compound & symmetry & functional & result \\
\hline
Li3Mn2TiSe6 & C2/m & r²SCAN & site-resolved magnetic moment (Mn) 4.18 μB; site-resolved magnetic moment (Ti) 0.24 μB \\
Fr4PtO4 & I4/m & r²SCAN+rVV10 & site-resolved magnetic moment (Pt) 0.65 μB; site-resolved magnetic moment (O) 0.26 μB \\
TiCoSi & Pnma & r²SCAN & site-resolved magnetic moment (Ti) 0.15 μB; site-resolved magnetic moment (Co) 0.67 μB \\
FeRhPt2 & I4/mmm & r²SCAN & site-resolved magnetic moment (Fe) 3.44 μB; site-resolved magnetic moment (Rh) 0.99 μB; site-resolved magnetic moment (Pt) 0.44 μB \\
Ni5Pt2 & C2/m & r²SCAN & site-resolved magnetic moment (Pt) 0.36 μB \\
Rb2BaNpSe4 & P2/m & r²SCAN+rVV10 & site-resolved magnetic moment (Np) 3.08 μB \\
NiCu3 & R-3m & r²SCAN & site-resolved magnetic moment (Ni) 0.42 μB \\
YFe2Co9 & P4/mbm & r²SCAN & site-resolved magnetic moment (Y) -0.27 μB; site-resolved magnetic moment (Fe) 3.13 μB \\
PtRhO4 & I4_1md & r²SCAN & site-resolved magnetic moment (Pt) 0.07 μB; site-resolved magnetic moment (Rh) 0.33 μB \\
VPd11 & Cmmm & r²SCAN & site-resolved magnetic moment (V) -0.82 μB \\
Li4Sc3PuSe8 & R-3m & r²SCAN & site-resolved magnetic moment (Pu) 4.75 μB \\
Ti3AuIn2 & P4/mmm & r²SCAN & site-resolved magnetic moment (Au) 0.05 μB \\
MgZrFe4 & F-43m & r²SCAN & site-resolved magnetic moment (Mg) -0.18 μB; site-resolved magnetic moment (Zr) -0.77 μB; site-resolved magnetic moment (Fe) 2.51 μB \\
VPd8Cu2 & C2/m & r²SCAN & site-resolved magnetic moment (V) 1.41 μB \\
FePd2 & I4/mmm & r²SCAN & site-resolved magnetic moment (Fe) 3.45 μB; site-resolved magnetic moment (Pd) 0.32 μB \\
BaMgNiF6 & P-31c & r²SCAN+U & site-resolved magnetic moment (Ni) 1.75 μB \\